{"formula": "Y3Zr", "sg": "P-6m2", "xc": "r²SCAN", "electrons per atom (filled shells, Y 4d)": 2.1, "band centre from the Fermi level (filled shells, Y 4d) [eV]": -1.00, "electrons per atom (filled shells, Zr 4d)": 3.0, "band centre from the Fermi level (filled shells, Zr 4d) [eV]": -0.99}
{"formula": "C18H13ClN2O", "sg": "P-1, No. 2", "xc": "r2SCAN+rVV10", "electrons per atom (filled shells, C 2p)": 2.8, "band centre from the valence band top (filled shells, C 2p) [eV]": -4.90, "electrons per atom (filled shells, H 1s)": 0.7, "band centre from the valence band top (filled shells, H 1s) [eV]": -5.67, "electrons per atom (filled shells, O 2p)": 4.6, "band centre from the valence band top (filled shells, O 2p) [eV]": -3.23}
{"formula": "Fr2ZrTe3O12", "sg": "R-3m, No. 166", "xc": "r²SCAN", "electrons per atom (filled shells, Zr 4d)": 1.8, "band centre from the valence band top (filled shells, Zr 4d) [eV]": -3.03, "electrons per atom (filled shells, Te 5s)": 0.7, "band centre from the valence band top (filled shells, Te 5s) [eV]": -9.65, "electrons per atom (filled shells, Te 5p)": 1.2, "band centre from the valence band top (filled shells, Te 5p) [eV]": -5.54}
{"formula": "hexagonal Li3Sb", "sg": "P63/mmc", "xc": "r²SCAN", "electrons per atom (filled shells, Sb 5s)": 1.6, "band centre from the valence band top (filled shells, Sb 5s) [eV]": -8.61, "electrons per atom (filled shells, Sb 5p)": 4.9, "band centre from the valence band top (filled shells, Sb 5p) [eV]": -1.68}